Simulation summary

[DFT-r2SCAN] ordered Mg₀.₃Zn₀.₁Cd₀.₆S₀.₂Te₀.₈ (P1): mean nearest-neighbour distance of Zn = 2.361 Å